Formula  Space group  Case  Functional  Result  measured
TaW4GeSi9  I4mm  -  DFT-PBE  unit-cell edge length a 3.250 Å; cell parameter along the c axis 39.93 Å; mass density 9.781 g/cc; average distance from each atom to its closest neighbor 2.628 Å; smallest first-neighbour distance of tantalum 2.671 Å; maximum distance from Ta to its first-shell neighbors 2.702 Å  -
hexagonal yttrium oxysulfide  P-3m1  +2% biaxial strain in the (11-20) plane  DFT-PBE  unit-cell edge length a 3.848 Å; cell parameter along the c axis 6.751 Å; mass density 4.723 g/cc; average distance from each atom to its closest neighbor 2.398 Å; smallest first-neighbour distance of sulfur 2.904 Å; maximum distance from S to its first-shell neighbors 2.949 Å  unstrained Y2O2S (La2O3 type, P-3m1): a = 3.78, c = 6.56 Å; unstrained Y2O2S (hexagonal, P-3m1): density = 4.9 g/cm³